Si (space group P63/mmc), Al on Si's site at the I3 (T2) stacking fault on (0001), charge -1, relative to its site in the bulk by r2SCAN (VASP) (remark: not checked against measurements) → relative energy of the site with local hexagonal stacking at a distance of 1.2 Å from the middle of the fault 0.024 eV, E_site at d = 2.0 Å from the fault center (cubic layer) 0.031 eV, E_site at d = 4.3 Å from the fault center (cubic layer) 0.030 eV, relative energy of the site with local hexagonal stacking at a distance of 5.1 Å from the middle of the fault 0.023 eV, relative energy of the site with local hexagonal stacking at a distance of 13.8 Å from the middle of the fault 0.000 eV
As in place of one N atom 4.8 Å below the N-terminated ε-TaN(10-11) surface by BEEF-vdW on rescaled rev-vdW-DF2 geometries (remark: the same calculation in rev-vdW-DF2 missed its lab check on pure metals) → substitution energy (As taken from gaseous AsH3 minus 3/2 H2, N returned to gaseous NH3 minus 3/2 H2) 4.47 eV
the gas-phase dissociative ionization e⁻ + SiCl2(PMe3) → SiCl2 + PMe3⁺ + 2 e⁻ by CCSD(T)//ωB97X-D3(BJ) (remark: not checked against measurements) → thermochemical onset at 0 K 8.90 eV
one Rh atom on free-standing pristine monolayer 1H-MoS2, at 2% biaxial tension, where it lands, in a periodic sheet of 81 atoms by HSE06+rVV10 on r2SCAN+rVV10 geometries → highest occupied eigenvalue aligned to the electrostatic vacuum potential on the atom's side -5.81 eV, LUMO level, with the atom-side vacuum level as zero -4.65 eV
gaseous InF2(NH2), name: amidodifluoroindium by ωB97X-D3(BJ) → indium–fluorine distance (centre to ligand) 1.938 Å, R_In–N 1.990 Å, fluorine–indium–fluorine angle 112 °, F-In-N bond angle 124 °
single Cu adatom on a 1-ML pseudomorphic Ir overlayer on Ru(0001) by RPBE (remark: not checked against measurements; the added element's arrangement is assumed) → lowest-barrier direction's hop activation energy 0.111 eV
In substituting for one Ti atom at a depth of 4.2 Å in Al-terminated γ-TiAl(110), indices of the four-atom cell by rev-vdW-DF2 → height h of In above the top atoms of the bare surface -4.11 Å, off-site relaxation distance of indium 0.05 Å, closest indium–titanium contact distance 2.78 Å, closest indium–aluminum contact distance 2.91 Å, Bader charge on In -0.83 e, largest host-lattice atomic displacement u_max 0.10 Å
amorphous mixed oxide of indium, gallium and zinc in the atomic proportions 4:2:3, Zn atom (bonded to 4 O; 3.67 Å from the defect) at an O vacancy holding two H (charge +2; as one H on metal and a hydroxyl; the missing O was bonded to 3 In; nearest metals In at 2.0 Å, In at 2.2 Å, In at 2.2 Å, Ga at 3.0 Å and Zn at 3.1 Å) by DFT-r2SCAN (remark: not checked against measurements; a learned potential made the glass; without the cell's charged background, about 0.2 eV higher per unit of positive charge; with the core hole its sign may differ) → Zn 1s binding energy shift in the initial-state approximation, relative to the Zn mean in the pristine film 0.26 eV, Zn 1s binding energy shift in the initial-state approximation, relative to the same atom without the defect 0.02 eV
rutile GeO2 (space group P42/mnm), In on Ge's site, charge -1, no free-carrier scattering, 1e20 defects/cm³ by HSE06 (partly with r2SCAN force constants) + T-matrix and Boltzmann transport (remark: the same calculation in r2SCAN missed its lab check on dopants that give free carriers; the defect's scattering is probably a little low) → phonon thermal conductivity normal to the c-axis at 300 K 34.4 W/m·K, lattice thermal conductivity along the c axis at 300 K 56.1 W/m·K
amorphous InGaZnO₄ generated with a cooling rate of 270 K/ps, In atom (with a share of the trapped electrons; neighbours O at 2.16, 2.22, 2.23 and 2.34 Å; nearest metal Zn at 2.61 Å; 1.88 Å from the defect) at an O vacancy holding one H (charge -1; as H on metal; the missing O was bonded to 2 In and 1 Ga; nearest metals Zn at 1.5 Å, In at 1.9 Å, Zn at 2.1 Å, Zn at 2.6 Å and Ga at 3.0 Å) by LAK on r2SCAN geometries (remark: such values missed their lab check, which had only other elements; a learned potential made the glass; metals trap two of the electrons, and in HSE06 such forms are almost never as stable as charge +1; includes a lasting rearrangement of the glass) → ¹¹⁵In NQCC (C_Q) -391 MHz, asymmetry parameter of the nuclear quadrupole interaction 0.47
isolated neutral Xe–Ba diatomic system, lowest electronic state found, relative to the separate atoms by scalar-relativistic r2SCAN (remark: not checked against measurements) → potential energy of interaction with the atoms 0.35 Å apart 10633.9 eV, potential energy of interaction with the atoms 0.4 Å apart 7366.4 eV, potential energy of interaction with the atoms 0.45 Å apart 5270.8 eV, potential energy of interaction with the atoms 0.5 Å apart 3833.9 eV, potential energy of interaction with the atoms 0.6 Å apart 2105.4 eV, potential energy of interaction with the atoms 0.7 Å apart 1284.3 eV
lanthanum interstitial in amorphous Ta₃₆Si₁₄N₅₀, relaxed from the largest voids, mean over sites by PBEsol on r2SCAN geometries (remark: not checked against measurements; a learned potential made the glass; the glass settled further at some sites) → E_sol vs. bulk La -2.03 eV
Cl substituting for Al at the Σ3 (112)[1-10] symmetric tilt grain boundary in CsCl-type IrAl, one solute atom per 0.88 nm² by DFT-r2SCAN (remark: not checked against measurements) → solute-induced change in the work of separation per solute atom in the Rice-Wang model, lowest-energy site on either fracture surface (negative = embrittling) -4.22 eV, change in ideal work of separation per area, solute in its most stable free-surface site on either side -0.77 J m⁻², E_seg^FS (substitutional in bulk IrAl → lowest-energy site on either fracture surface, negative = bound) -5.56 eV
the gas-phase reaction Bi(hmds)3 → Bi(hmds)2 + hmds, hmds: bis(trimethylsilyl)amido by a collision-limit estimate on r2SCAN-D4//PBE0-D3(BJ) (remark: not checked against measurements) → log10 k∞ (s⁻¹), upper bound, 200 °C 1.4, log10 k∞ (s⁻¹), upper bound, 300 °C 5.3, log10 k∞ (s⁻¹), upper bound, 400 °C 8.1
reaction Mo(CH2CHCH2)Cp(CO)2* + O* → Mo(CH2CHCH2)(CO)2* + cyclo[CH(O)CHCHCHCH]* on Mo(321) by harmonic transition-state theory on optB88-vdW//rev-vdW-DF2 (remark: the same calculation in rev-vdW-DF2 missed its lab check on barriers; the barrier may be far too high, as the path may not begin at the reactant's lowest pose; only an estimate, as no saddle converged) → base-10 logarithm of the per-site forward rate constant in s⁻¹ at 200 °C and unit coverages -28.5, base-10 logarithm of the per-site forward rate constant in s⁻¹ at 300 °C and unit coverages -21.0, base-10 logarithm of the per-site forward rate constant in s⁻¹ at 400 °C and unit coverages -15.8, log10(k_rev/s⁻¹) at 300 °C, per site at unit coverages -17.5
RuO₄ adsorbed on the (0001) face of β-Si₃N₄ carrying 6.0 × 10¹⁴ cm⁻² OH and 6.0 × 10¹⁴ cm⁻² NH, coverage 0.67 per nm², intact by HSE06-D3//r2SCAN+rVV10 (remark: not checked against measurements; the surface is metastable, as it has a lower form) → adsorption energy (negative if bound) -0.50 eV
Al₃Zr₄ (space group #191), vacancy-mediated Zr self-diffusion jump, 3.4 Å jump with fractional vector 0.33, 0.67, 0.24, from the 2e Zr site to the 2d Zr site by RPBE (remark: not checked against measurements) → forward hop barrier 1.62 eV, reverse migration barrier 2.98 eV
isolated neutral I–Hf diatomic system, lowest electronic state found, head-on collision, by centre-of-mass energy by scalar-relativistic PBE0 (remark: not checked against measurements) → classical turning point at 300 eV 0.998 Å, classical turning point at 1000 eV 0.743 Å, classical turning point at 3000 eV 0.548 Å
HfO₂ (polar orthorhombic Pca2₁) doped with Pr on 12.5% of the cation sublattice and charge-balanced by vacancies on 3.12% of O sites, stress-free, one quasi-random Hf28Pr4O62 cell by r2SCAN+rVV10 (remark: not checked against measurements; the polar phase is strongly distorted) → isotropic aggregate bulk modulus, (KV + KR)/2 202 GPa, shear modulus (Voigt–Reuss–Hill average) 92 GPa
dissociative electron attachment to gas-phase YCl₃(PH₃) producing YCl₃⁻ and PH₃ by CCSD(T)//ωB97X-D3(BJ) (remark: not checked against measurements) → thermochemical onset at 0 K -0.70 eV
vdW stack of 5 WSe₂ monolayers ordered AbA/BcB/AbA/BcB/AbA from the bottom up, sites lettered from the bottom, anions in capitals by DFT (LDA) (remark: not checked against measurements) → a (fixed at the monolayer value) 3.252 Å, electrostatic potential of the top vacuum region relative to the bottom one 0.0 mV, out-of-plane polarization P_2D (positive upward) 0.000 pC/m
amorphous In-Ga-Zn oxide (In:Ga:Zn = 5:1:6), Zn atom (bonded to 3 O; to 4 O without the defect; 3.77 Å from the defect) at interstitial H (charge -1; as a hydroxyl; nearest metals Zn at 2.5 Å, In at 2.6 Å, In at 2.6 Å, Ga at 2.7 Å and Zn at 2.9 Å) by DFT-r2SCAN (remark: not checked against measurements; a learned potential made the glass; it may ionize in a larger cell; metals trap two of the electrons, and in HSE06 such forms are almost never as stable as charge +1; without the cell's charged background, about 0.2 eV higher per unit of positive charge; with the core hole its sign may differ) → Zn 1s binding energy shift in the initial-state approximation, relative to the Zn mean in the pristine film 0.74 eV, Zn 1s binding energy shift in the initial-state approximation, relative to the same atom without the defect 0.88 eV
slab model of the tetragonal HfO₂ (110) surface (P42/nmc, free-standing, 6 cation layers), indexed on a 3.6 × 3.6 × 5.2 Å cell, with 4 H2O taken up on each face per 26 Å² cell by r2SCAN+rVV10 (remark: the same calculation in HSE06 missed its lab check; some molecules are loosely bound and turn easily; sensitive to the arrangement of H; the k-mesh can miss a band edge) → ionization energy from the bulk VBM averaged over both surfaces 6.62 eV
scission of surface-bound CCHCCHC into surface-bound CCHC and CHC on Ni(111) by harmonic transition-state theory on rev-vdW-DF2 (remark: this method missed its lab check on barriers) → log₁₀ of the forward rate constant kf (s⁻¹) at 200 °C -1.6, log₁₀ of the forward rate constant kf (s⁻¹) at 300 °C 1.1, log₁₀ of the forward rate constant kf (s⁻¹) at 400 °C 3.0, log10(k_rev/s⁻¹) at 300 °C, per site at unit coverages 4.4